{"formula": "TiAl3", "sg": "P4/mmm", "xc": "DFT-r2SCAN", "volume [Å³/atom]": 16.1}
{"formula": "zinc-blende MgSe", "xc": "revTPSS", "energy relative to the rocksalt structure [meV/atom]": 53.52}